First-principles data

Q: What does PBEsol ΔSCF on r2SCAN+rVV10 geometries give for a Cl atom (bonded to Hf, and to Si of the surface; one of 2 alike) of intact adsorbed HfCl4 on clean Si0.5Ge0.5(100)-p(2×2) with buckled dimers (coverage 0.82 per nm²) (remark: its lab check passed, but had no case like this; one random arrangement of the alloy)?
A: The Cl 2p3/2 binding energy (referenced to the vacuum level of the adsorbate-free surface, calibrated to one measured line) is 204.63 eV.

Q: What does r2SCAN on HSE06 geometries give for Li on Al's site next to Zn on Al's site in wurtzite AlN [P63mc] (charge 0, spin 3/2, about Cs symmetry, nucleus: Al with 4 N at 1.87 to 1.89 Å, 1.89 Å from the atom with the most spin, mean of 2 alike, the lower in isotropic coupling's size of 2 such)?
A: The e²qQ/h of ²⁷Al is 3.55 MHz and the atomic spin population (Voronoi partitioning) is -0.004 electrons.